Simulation summary

* In2O3(111) (bixbyite, Ia-3, fluorinated surface, 3.4 F/nm²), reaction In* + 3 F* + 2 Al(CH3)3(g) → In vacancy + InF(CH3)2(g) + 2 AlF(CH3)2(g) at a top In atom (originally bonded to 3 O and 3 F), surface area of 1.78 nm² per cell: rev-vdW-DF2//r²SCAN+rVV10 (remark: r2SCAN+rVV10 missed its lab check on which materials etch) total reaction energy per atom removed 2.54 eV